Simulation summary

Crystal & Case & Method & Remark & Core-level Hf 4f7/2 binding-energy shift (relative to Hf bonded to 4 N in gaseous Hf(NEt2)4) [eV] \\
\hline
hydroxylated monoclinic HfO2(-111), with 2.3 terminal OH and 2.3 bridging OH per nm² & Hf atom (in C8H21HfN2O; bonded to 2 N and O, and to 2 O of the surface) of the adsorbed product of the step O-Hf(NEt2)3* + H2O → O-Hf(NEt2)2(OH)* + HNEt2 (earlier: Hf(NEt2)4 binds at O-H and loses NEt2 as HNEt2), coverage 0.76 per nm² & PBEsol ΔSCF on r²SCAN+rVV10 geometries & not checked against measurements; the product may have lower forms; less sure for a transition metal in a compound & 0.79 \\